DFT results

r2SCAN meta-GGA gives Sc₂RhNi in P4/mmm an atomic volume of 16.1 Å³/atom.
r2SCAN meta-GGA gives ordered RbCl₀.₂₅Br₀.₇₅ in Pm-3m (remark: without LO-TO splitting) a top zone-centre optical mode of 99 cm^-1.
SG4 gives Cu₃Al in I4/mmm (remark: without LO-TO splitting) a top zone-centre optical mode of 297 cm^-1.
HSE06 hybrid DFT predicts that Mg₂Cd₄TeSSe₄ in C2/m (biaxially strained by -1.5% in the (001) plane) has a calculated VBM–CBM gap of 0.38 eV.
SevenNet-l3i5 (machine-learned potential) predicts that mercury selenide (HgSe) in P3₂21 (uniaxial strain ∥ [1-100]: -0.75%) has an energy relative to the unstrained structure of 0.054 meV atom⁻¹ and a σ (uniaxial, tension positive) of -0.079 GPa.
HSE03 gives PdTl₂F₆ in Fm-3m (-2.25% strain along [110], no Poisson relaxation) a calculated VBM–CBM gap of 2.58 eV.
r2SCAN meta-GGA gives SrO2 in Cmcm a total (electronic + ionic) dielectric constant of 6.4.
DFT (PBEsol) predicts that PbHg₄Se₅ in Imm2 (remark: without LO-TO splitting) has a top zone-centre optical mode of 171 cm^-1.